First-principles data

With RPBE, we obtain for a (111)-oriented intermetallic Mg2Zn11 surface (Pm-3, no. 200) (remark: relaxed again to a volume 9% larger than its try's) an adsorption energy of H by RPBE of 0.13 eV, an adsorption energy of CO by RPBE of -0.24 eV and an adsorption energy of H less that of CO by RPBE of 0.37 eV.